At the r²SCAN+rVV10 level, orthorhombic C₆H₉NO₄ (P2₁2₁2₁, #19) shows a mean Bader basin volume (C) of 6.3 Å³, a mean Bader basin volume (H) of 4.9 Å³, a mean Bader basin volume (O) of 15.7 Å³ and a mean Bader basin volume (N) of 14.0 Å³.
According to r²SCAN+rVV10, monoclinic C₂H₁₂MoN₆O₄ (P2₁/m, #11) has an electron density of states mass of 17 m_e, an effective density of conduction states at 300 K of 1.8e+21 per cm³, a distance to the next conduction band of 0.00 eV, a hole mass of 4.5 m_e, a hole density of states mass of 7.7 m_e and an effective density of valence states at 300 K of 5.4e+20 per cm³.
According to DFT (r2SCAN), TbCd (Pm-3m) has an interband ε2 (0.5 eV) of 11, an interband ε2 (0.75 eV) of 12, an interband ε2 (1 eV) of 18, an interband ε2 (1.25 eV) of 23, an interband ε2 (1.5 eV) of 19 and an interband ε2 (2 eV) of 16.
At the hybrid DFT (HSE06) level, orthorhombic Fe₂DyBaO₅ (Pmma, #51) (remark: 4f levels left out) shows a calculated least direct gap of 1.99 eV.
According to r²SCAN+rVV10 shifted to the HSE06 gap, CsN2H5S2O6 (P212121) has an onset of direct absorption at 1 per μm of 8.40 eV, a calculated onset above band gap of 1.31 eV, an onset of direct absorption at 10 per μm of 9.18 eV, a direct absorption at 589 nm of 0.00 per μm and an efficiency of an ideal solar cell 0.5 μm thick by direct absorption of 0.0 %.
According to r²SCAN shifted to the HSE06 gap, monoclinic Mg₇Sr₆H₂₆ (C2/m, #12) has an onset of direct absorption at 1 per μm of 4.35 eV, a calculated onset above band gap of 0.41 eV, an onset of direct absorption at 10 per μm of 4.95 eV, a direct absorption at 589 nm of 0.00 per μm and an efficiency of an ideal solar cell 0.5 μm thick by direct absorption of 0.0 %.
At the DFT (r2SCAN) level, orthorhombic SnZr₂Y (Cmcm, #63) shows a mean interband ε2 from 800 to 2500 nm of 36.
According to DFT (r2SCAN), TaPd8Zn2 (C2/m) has a permittivity at 633 nm (ε1) of -0.41 and a permittivity at 633 nm (ε2) of 29.